formula; symmetry; case; functional; remark; result
Zn(OH)2; P212121; -; HSE06; -; theoretical least direct gap 4.91 eV
Zr2AsTe; P6_3/mmc, no. 194; spin-orbit: if heavy; the Boltzmann equation for a metal (r2SCAN, scaled by Ziman's formula, with PBEsol's spin-orbit correction); -; phonon-limited resistivity at 77 K by Ziman's formula in r2SCAN, with any correction for spin-orbit coupling 7.60 μΩ cm
calcium ferrate(IV); P2_1/m, no. 11; -; r2SCAN; -; "shear modulus 92 GPa; Young's modulus 229 GPa"
In3SbTe3; Cm; temperature: 600, bands: hse06, carriers: holes, doping: 19; strained cells' stresses (r2SCAN+rVV10); -; longitudinal modulus, as AMSET was given it 47 GPa
KCu2SiS2F3; P-4, no. 81; (0 0 1) facet; r2SCAN; -; surface energy 0.04 J/m2
CaIn2P2; P63/mmc; -; G0W0 with spin-orbit coupling; -; theoretical band gap 1.31 eV
HgZnGeTe4; I-4, no. 82; temperature: 300; Boltzmann equation in r2SCAN+rVV10; -; "mean lattice thermal conductivity at 300 K by the Boltzmann equation in r2SCAN 1.98 W/(m K); lattice thermal conductivity in its worst direction at 300 K by the Boltzmann equation in r2SCAN 0.96 W/(m K); ratio of the best direction's lattice thermal conductivity to the worst's at 300 K by the Boltzmann equation in r2SCAN 2.59; mean width of the phonons, as a share of their frequency, at 300 K by the Boltzmann equation in r2SCAN 1.69 %; share of the lattice thermal conductivity that is tunnelling between modes at 300 K by the Boltzmann equation in r2SCAN 2.99 %"
AuAsTe; C2/c, no. 15; temperature: 600, bands: hse06, carriers: electrons, doping: 19; strained cells' stresses (r2SCAN+rVV10); -; longitudinal modulus, as AMSET was given it 67 GPa
CaPr2YZn2; P4mm, no. 99; -; r2SCAN; 4f moments left out; net moment 0.00 μB/atom
MgFe2As2; P4_2/nmc, no. 137; -; r2SCAN; -; "density 4.76 g/cm³; cohesive energy 3.59 eV/atom"
9R diamond (carbon); -; -; r2SCAN; -; net moment 0.00 μB/atom
LaTiN2; P4/nmm; -; r2SCAN; -; theoretical band gap 0.00 eV
Ca2GeS4; Pnma, no. 62; -; HSE06; -; theoretical least direct gap 3.75 eV
CaGa2P2; P2/m; -; r2SCAN; -; "shear modulus 50 GPa; Young's modulus 120 GPa"
delafossite copper indium oxide; -; temperature: 300; r2SCAN; -; "lattice thermal conductivity in its best direction at 300 K by the Boltzmann equation in r2SCAN 37.04 W/(m K); mean lattice thermal conductivity with one isotope of each element at 300 K by the Boltzmann equation in r2SCAN 30.79 W/(m K); share of the heat-carrying phonons' scattering that is by four-phonon collisions at 300 K by the Boltzmann equation in r2SCAN 9.7 %; free path beyond which half of the heat is carried at 300 K by the Boltzmann equation in r2SCAN 150.5 nm; lattice thermal conductivity along a at 300 K by the Boltzmann equation in r2SCAN 26.53 W/(m K); lattice thermal conductivity along b at 300 K by the Boltzmann equation in r2SCAN 26.53 W/(m K)"
Ti2SnC MAX phase; P63/mmc; spin-orbit: if heavy; the Boltzmann equation for a metal (on r2SCAN's electron-phonon coupling, with PBEsol's spin-orbit correction); -; "phonon-limited resistivity at 300 K in r2SCAN, with any correction for spin-orbit coupling 14.41 μΩ cm; phonon-limited resistivity at 300 K along the best direction in r2SCAN, with any correction for spin-orbit coupling 11.25 μΩ cm; ratio of the highest to the lowest resistivity by direction in r2SCAN, with any correction for spin-orbit coupling 2.92; mean free path of electrons at 300 K in r2SCAN, with any correction for spin-orbit coupling 9.9 nm; Drude lifetime of the electrons at 300 K in r2SCAN, with any correction for spin-orbit coupling 16.1 fs; resistivity at 300 K of a square wire 8 nm wide in r2SCAN, with any correction for spin-orbit coupling 20.4 μΩ cm"